DFT results

| crystal | space group | system | theory | remark | me* [m_0] |
|---|---|---|---|---|---|
| rhombohedral lutetium titanium oxide Lu4Ti3O12 | R-3 | pressurized to 8 GPa | GGA-PBEsol | - | 1.29 |
| InGa5N6 | R3 | - | GGA-PBEsol | - | 0.14 |
| Pb2ZrTiO6 | P4mm | -3% biaxial strain in the (100) plane | GGA-PBEsol | doubtful | 0.41 |
| Na3OI | Pm-3m | - | PBE+D3 | - | 0.27 |